Calculations on the reaction O-H* + GeCl4 → O-GeCl3* + HCl (first ligand exchange) on α-cristobalite SiO2(101) with a single-silanol surface concentration of 4.9 × 10¹⁴ cm⁻² (1.63 nm² cell) with transition-state theory on rev-vdW-DF2//r2SCAN+rVV10 (remark: r2SCAN+rVV10 missed its lab check on barriers; a higher saddle may lie on the way) yield a log10 reaction rate (s⁻¹ per free site, from the gas, 1 Torr, 100 °C) of -5.4, a log10 reaction rate (s⁻¹ per free site, from the gas, 1 Torr, 200 °C) of -4.1, a log10 reaction rate (s⁻¹ per free site, from the gas, 1 Torr, 300 °C) of -3.3, a log10 reaction rate (s⁻¹ per free site, from the gas, 1 Torr, 400 °C) of -2.6, a log10(k/s⁻¹) from the adsorbed state at 100 °C of 1.2 and a log10(k/s⁻¹) from the adsorbed state at 200 °C of 3.4.
With transition-state theory on r2SCAN+rVV10, we obtain for the reaction Si3H8(g) → Si2H5* + SiH3* (dissociative adsorption) at the two atoms of the upper terrace's last dimer (bare Si and bare Si) on 2×1-reconstructed Si(001) with rebonded SB steps, otherwise H-terminated (4.73 nm² cell) (remark: this method missed its lab check on barriers) a base-10 logarithm of the per-site rate (s⁻¹, per free site) of barrier crossing from the gas at 1 Torr and 400 °C of -0.1, a base-10 logarithm of the per-site rate (s⁻¹, per free site) of barrier crossing from the gas at 1 Torr and 600 °C of 0.1, a base-10 logarithm of the per-site rate (s⁻¹, per free site) of barrier crossing from the gas at 1 Torr and 800 °C of 0.3, a base-10 logarithm of the per-site rate (s⁻¹, per free site) of barrier crossing from the gas at 1 Torr and 1000 °C of 0.4, a log10(k/s⁻¹) from the adsorbed state at 400 °C of 8.6 and a log10(k/s⁻¹) from the adsorbed state at 600 °C of 9.4.
With transition-state theory on rev-vdW-DF2//r2SCAN+rVV10, we obtain for the etch step F2(g) → F (on a further Ge) + F (on its neighbour Si and the site's own Ge), with the surface's Si-Ge (the named bond) parted (the first reaction of F2 near the Ge-Si back bond of (*Si)2(*SiF)GeF) on Si0.5Ge0.5(100)-(2×1), with one F on each dimer atom (at a site where one Si atom starts bonded to Si at 2.35, Ge at 2.39, Ge at 2.40, Ge at 2.40 Å, 1.22 nm² cell) (remark: r2SCAN+rVV10 missed its lab check on barriers; another bond may react more easily; one random arrangement of the alloy) a log10 of the rate per empty site in s⁻¹ for gas-phase reactant at 1 Torr crossing the barrier at 250 °C of 4.4 and a log10 of the rate per empty site in s⁻¹ for gas-phase reactant at 1 Torr crossing the barrier at 600 °C of 4.0.
With transition-state theory on HSE06-D3(BJ)//r2SCAN+rVV10 with a ωB97M-V cluster correction, we obtain for the etch step (*Ge)2(*GeH)GeH + CF2(g) → (*Ge)(*GeH)GeH-CF2-*Ge (CF2 inserting into the Ge-Ge back bond) on (2×1)-reconstructed Ge(100) surface with each dimer atom capped by a single H (1.28 nm² cell) (remark: r2SCAN+rVV10 missed its lab check on barriers) a log10 reaction rate (s⁻¹ per free site, from gas, 1 Torr, 25 °C) of -13.2, a log10 reaction rate (s⁻¹ per free site, from gas, 1 Torr, 250 °C) of -7.1, a log10 reaction rate (s⁻¹ per free site, from gas, 1 Torr, 600 °C) of -3.7, a log10(k/s⁻¹) for barrier crossing from the adsorbed state at 25 °C of -5.2 and a log10(k/s⁻¹) for barrier crossing from the adsorbed state at 250 °C of 1.8.